Calculated properties

crystal	case	functional	remark	result
amorphous SiO₂ with 4.1 OH/nm²	reaction Ru(tmm)(CO)3 → Ru(tmm)(CO)2* + CO (Ru(tmm)(CO)3 = tricarbonyl(trimethylenemethane)ruthenium) at a full inhibitor layer of (dimethylamino)dimethyl(3,3,3-trifluoropropyl)silane (bound by SiMe2(C2H4CF3)(NMe2) + H* → SiC5H10F3* + C2H7N; 2.1 per nm²), less one molecule per cell,, 1.45 nm² cell, gas at 10 Pa	transition-state theory on optB88-vdW//r2SCAN+rVV10	not checked against measurements; one patch of a glass that a learned potential made; the slab has a lower form; with estimated vibrations	log10 of the net rate per site in s⁻¹, ignoring competing reactions (150 °C) -12.2; log10 of the net rate per site in s⁻¹, ignoring competing reactions (250 °C) -10.2; log10 of the net rate per site in s⁻¹, ignoring competing reactions (350 °C) -8.8
clean (0001) facet of Ru	reaction Ru(EtCp)2 → C14H17Ru* + H* (by C-H scission; Ru(EtCp)2 = bis(ethylcyclopentadienyl)ruthenium) at a full inhibitor layer of octylphosphonic acid (bound by OctPO3H2 → PC8H18O3* + ½ H2; 5.7 per nm²), 1.57 nm² cell	r2SCAN+rVV10	not checked against measurements; a structure isn't fully relaxed; a surface atom is drawn up, over an unknown barrier; from a constrained structure, not a true saddle	transition-state energy (relative to the separated reactants) 12.02 eV; activation barrier (from the adsorbed state) 12.49 eV; shift of the transition-state energy by the inhibitor (inhibited less uninhibited surface, each at its best site) 14.31 eV
clean (110) facet of W	reaction SiH(NMe2)3 → Si(NMe2)3* + H* (SiH(NMe2)3 = tris(dimethylamino)silane) at a full inhibitor layer of butanethiol (bound by BuSH → C4H9S* + ½ H2; 6.1 per nm²), 1.48 nm² cell, gas at 10 Pa	transition-state theory on r2SCAN+rVV10	not checked against measurements; from a constrained structure, not a true saddle; the final products' energy is unknown; the inhibitors move aside, over an unknown barrier; with estimated vibrations	log10 of the net rate per site in s⁻¹, ignoring competing reactions (150 °C) -89.8; log10 of the net rate per site in s⁻¹, ignoring competing reactions (250 °C) -73.4; log10 of the net rate per site in s⁻¹, ignoring competing reactions (350 °C) -62.3
amorphous HfO₂ with 6.7 OH/nm²	tris(methylcyclopentadienyl)yttrium adsorbed on a full inhibitor layer of (dimethylamino)trimethylsilane (bound by SiMe3(NMe2) + H* → SiC3H9* + C2H7N; 2.5 per nm²), less one molecule per cell,, 1.19 nm² cell	ωB97M-V//r2SCAN+rVV10	not checked against measurements; one patch of a glass that a learned potential made	molecular adsorption energy (negative if bound) -1.30 eV
clean (111) facet of Cu	reaction HfCl4 → HfCl4* (between the inhibitors) at a full inhibitor layer of phenylphosphonic acid (bound by PhPO3H2 → PC6H6O3* + ½ H2; 4.7 per nm²), less one molecule per cell,, 1.48 nm² cell, gas at 10 Pa	transition-state theory on r2SCAN+rVV10	not checked against measurements; from a constrained structure, not a true saddle; the inhibitors move aside, over an unknown barrier; the top may be a constrained point on the way into the layer; with estimated vibrations	Arrhenius activation energy of the reaction from the adsorbed state (250 °C) 0.35 eV; log10 of the prefactor of the reaction from the adsorbed state in s⁻¹ (250 °C) 12.1; log10 of the rate constant of the reaction from the adsorbed state in s⁻¹ (250 °C) 8.7; log10 of the reverse rate constant in s⁻¹ (250 °C) -7.5; log10 of the reaction probability per collision (250 °C) -2.9
clean TiN (100) facet	reaction Mo(CO)6 → Mo(CO)5* + CO* at a full inhibitor layer of trimethoxy(propyl)silane (bound by Si(nPr)(OMe)3 → SiC5H13O2* + CH3O*; 1.7 per nm²), 1.78 nm² cell, gas at 10 Pa	transition-state theory on optB88-vdW//r2SCAN+rVV10	not checked against measurements; an unconfirmed saddle; the product can fall back, so it assumes a further step that takes 1 s; with estimated vibrations	log10 of the net rate per site in s⁻¹, ignoring competing reactions (150 °C) -9.4; log10 of the net rate per site in s⁻¹, ignoring competing reactions (250 °C) -10.6; log10 of the net rate per site in s⁻¹, ignoring competing reactions (350 °C) -11.4